1. BaCaMn4P4 [Pm]: GGA-PBEsol (remark: doubtful) magnetization M 0.18 Bohr magnetons per atom
2. WZr2Si2 [P4/mbm, no. 127], +1.6% biaxial strain in the (001) plane: TM V/N 17.1 Å³ per atom
3. Sn2NaYS4 [P2/m, no. 10]: HSE (remark: doubtful: it includes the strain energy of another functional's geometry) formation energy -1.11 eV/atom
4. AlLi2 [Cmcm, no. 63]: HSE formation energy -0.11 eV/atom